We ran B3LYP-D4/C-PCM with 12 explicit outer waters on aqueous [Y(C2H6O7P2)(H2O)6]⁺ (square antiprismatic, singlet, ligand bound by 2 phosphoryl O, protonated at alcohol O and phosphoryl O ×2; ligand, in any protonation state: 1-hydroxyethane-1,1-diphosphonate) and found that its mean bond length from Y to the ligand's phosphoryl O is 2.320 Å, its mean bond length from Y to water is 2.442 Å, its number of hydrogen bonds donated to the outer waters is 11 and its number of hydrogen bonds accepted from the outer waters is 9.